First-principles data

Formula & Symmetry & Method & Density of states within about 0.2 eV of the Fermi energy [states/eV per atom] \\
\hline
NbTi$_{2}$SSe$_{5}$ & P3m1, trigonal & LDA & 0.440 \\
ZrAgGe & I4/mmm, tetragonal & OFR2 & 0.273 \\